DFT (PBE) gives Ge$_{5}$Sn (I$\bar{4}$m2, No. 119) a volume of 26.2 Å³ per atom.